We ran PET-OMat-S (machine-learned potential) on Au2AlGaO4 (R-3m) and found that its B<sub>0</sub> is 155 GPa.
We ran DFT-PBEsol on Ga<sub>2</sub>CS (I-42d) and found that its B<sub>0</sub> is 112 GPa.
We ran PET-MAD-S 1.6 (machine-learned potential) on Ge2Mg2S3Te (Cm) and found that its B<sub>0</sub> is 47 GPa.
When La<sub>3</sub>LuO (Pm-3m) is calculated with MACE-MPA-0 (machine-learned potential), the B<sub>0</sub> is 56 GPa.
When Ni<sub>2</sub>Pt<sub>5</sub>Co<sub>2</sub>Mn (P2/m) is calculated with SevenNet-0 (machine-learned potential), the B<sub>0</sub> is 184 GPa.
We ran PET-OMat-S (machine-learned potential) on PtTbP (F-43m) and found that its B<sub>0</sub> is 118 GPa.
When FeBa<sub>4</sub> (Pm-3m) is calculated with MACE-MPA-0 (machine-learned potential), the B<sub>0</sub> is 12 GPa.
We ran PET-OMat-S (machine-learned potential) on Zr3Pt2NiSi3 (P3m1) and found that its B<sub>0</sub> is 156 GPa.
We ran PET-OMat-S (machine-learned potential) on Pd<sub>2</sub>ScSb (P6<sub>3</sub>/mmc) and found that its B<sub>0</sub> is 113 GPa.
We ran DFT-HSE06 on BePb<sub>3</sub>SSe<sub>3</sub> (Cm) and found that its B<sub>0</sub> is 25 GPa.
When Ru<sub>5</sub>MoSi<sub>4</sub> (P4/mmm) is calculated with DFT-r2SCAN, the B<sub>0</sub> is 284 GPa.
We ran PET-OMat-S (machine-learned potential) on NiIr<sub>6</sub>Co<sub>2</sub> (Fmmm) and found that its B<sub>0</sub> is 268 GPa.